rutile SnO2(110) with 4.7 nm⁻² terminal OH and 4.7 nm⁻² bridging OH, reaction O-H* + MoOCl4 → O-MoOCl3* + HCl, cell footprint 1.29 nm²
functional: r²SCAN+rVV10
remark: other bonds change too; sensitive to the slab's thickness; the saddle covers only an earlier part of the step; the saddle covers only part of the step; the saddle may be that of another motion
dTS(H–Cl) of the bond formed in the reaction: 1.91 Å
dTS(Mo–O) of the bond formed in the reaction: 1.78 Å
O–H separation at the saddle point for the bond that breaks: 1.02 Å
Mo–Cl separation at the saddle point for the bond that breaks: 4.05 Å
TS imaginary frequency (lower bound): 41 cm-1
ΔE_ZPE of the transition state with respect to the isolated reactants: -0.08 eV